Compound; Symmetry; Case; Method; Remark; Result
In2OY6(111) slab; Fm-3m; O termination above Y3In and, on the other side, Y3In termination above Y3In; r²SCAN; -; "mean surface energy 0.89 J/m²; mean tensile surface stress averaged over directions 0.2 N/m"
AgCoF5; C2/c; (110) surface, ending in half a plane of F over F and F, from the bulk band edges; HSE06; -; ionization potential 10.8 eV
NaBr·2H2O(001) slab; P21/c; H termination above H, O, H (out of BrHO), H, BrO (out of BrHO) and Na, from the bulk band edges; HSE06; -; ionization potential 7.6 eV
BeO; P42/mnm; C on O's site; r2SCAN with HSE06 band edges; -; emission width at 300 K (electron capture at charge 0) 0.91 eV
AsNpS; P21/m; -; r²SCAN; -; "nearest neighbours (As–As) 2.56 Å; nearest neighbours (Np–S) 2.85 Å"
NaPZn; P4/nmm; zinc on the sodium site, optimal growth conditions for forming the defect; r2SCAN with HSE06 band edges; further charges may be stable; formation energy with Fermi level in mid gap 1.56 eV
H5MgRb3; I4/mcm; neutral missing magnesium atom, magnesium chemical potential at its upper limit; r²SCAN; -; defect formation energy 1.9 eV
B2GeMg2Rh5(110) slab; P4/mbm; a half-occupied layer of Ge termination above MgRh2; r²SCAN; -; surface energy 1.8 J/m²
C (carbon); Fd-3m; substitutional silicon next to substitutional phosphorus; HSE06; -; "net spin moment (charge +1) 0 μB; net spin moment (charge -1) 0 μB"
Ti3O3N2; Cmcm; F on O's site, site 8f at 0 0.04 0.12; r2SCAN with HSE06 band edges; further charges may be stable; "transition level above valence band (+1/0) 2.72 eV; transition level below conduction band (+1/0) 0.01 eV"
FNaO4SZn(130) slab; C2/c; 2 O termination above OF, from the bulk band edges; r²SCAN; -; electron affinity 2.4 eV
Mg4N4Ti(10-1) slab; P-1; Mg termination above N, Mg, N, Mg and MgN; r²SCAN; -; "filled surface states above valence top 0.12 eV; empty surface states below conduction bottom 0.22 eV; tensile surface stress averaged over directions 0.3 N/m"
sapphire (aluminum(III) oxide); -; zinc incorporated on the aluminum sublattice next to magnesium incorporated on the aluminum sublattice; HSE06; -; "net spin moment (charge +1) 3 μB; net spin moment (charge 0) 2 μB; net spin moment (charge -1) 1 μB; net spin moment (charge -2) 0 μB"
α-quartz silicon(IV) oxide; P3221; gallium incorporated on the silicon sublattice next to aluminum incorporated on the silicon sublattice; r²SCAN; -; "transition level above valence band (0/-1) 0.58 eV; transition level above valence band (-1/-2) 2.53 eV"
Ir3Ge7; Im-3m; dilute Sb solute; r²SCAN; "it replaces Ge; with a chemical potential of 0.0 eV for the replaced atom"; heat of solution from its element 0.78 eV
B4DyMn(110) slab; Pbam; DyB termination above B; r²SCAN; -; "outer atoms move out from slab middle (B) -0.13 Å; outer atoms move out from slab middle (Dy) -0.03 Å"
stannite-type CuGaS4Zn2; -; zinc on the gallium site, optimal growth conditions for forming the defect; r2SCAN with HSE06 band edges; -; formation energy with Fermi level in mid gap -0.08 eV
marcasite iron ditelluride(100) slab; -; a half-occupied layer of Fe termination above Te; r²SCAN; -; outer atoms move out from slab middle (Fe) -0.51 Å
CdSbS2Cl; Pnma; Te on Sb's site; r2SCAN with HSE06 band edges; -; "zero phonon line (hole capture at charge 0) 1.57 eV; relaxation energy (hole capture at charge 0) 0.79 eV; mean phonon energy (hole capture at charge 0) 19 meV; lower bound on the Huang Rhys factor (hole capture at charge 0) 42.4; classical barrier to nonradiative capture (hole capture at charge 0) 0.19 eV; emission peak if radiative (hole capture at charge 0) 0.78 eV"
BaMoO4 (barium molybdate(VI)); P21/m; fluorine incorporated on the oxygen sublattice, crystallographic site 2e at (0.36, 0.25, 0.01), synthesis conditions most favoring the defect; r2SCAN with HSE06 band edges; further charges may be stable; formation energy with Fermi level in mid gap 0.34 eV
MoRu3(010) slab; Pmmn; a half-occupied layer of Ru termination above MoRu; r²SCAN; -; work function 4.4 eV
AgInTe0.5S1.5; I-42d; random alloy; HSE06; -; "calculated band gap with spin-orbit coupling 1.18 eV; calculated gap bowing 0.66 eV"
S8V9(010) slab; P1; 2 S termination above V, from the bulk band edges; HSE06; -; electron affinity 4.8 eV
AgInSe3Zn; Cm; lithium incorporated on the zinc sublattice, optimal growth conditions for forming the defect; r2SCAN+rVV10 with HSE06 band edges; further charges may be stable; formation energy with Fermi level in mid gap 0.19 eV